thermal ALD of CuAl2 on Al-terminated θ-CuAl2(001) from Cu(P(CH3)3)(acac), then Al(C2H5)3 (doses: 10 Pa for 2 s then 100 Pa for 10 s, with 5 s purges, acac: acetylacetonate) was studied in a mean-field microkinetic model on r²SCAN+rVV10//rev-vdW-DF2 (worse than guessing on published processes) (remark: this model missed its lab check; the precursor already loosens a ligand as it lands; the model has no sink for the precursor's carbon, so any that stays limits growth; saturation is unsure, as dense layers rebuild the surface; no growth of CuAl2, with solid Al2O3 favoured; that may be false, as this functional puts deposition too far uphill), where its net GPC (Al, 200 °C) equals 0.00 atoms/nm², its net GPC (Cu, 200 °C) equals 0.00 atoms/nm², its net GPC (Al, 300 °C) equals 0.00 atoms/nm² and its net GPC (Cu, 300 °C) equals 0.00 atoms/nm².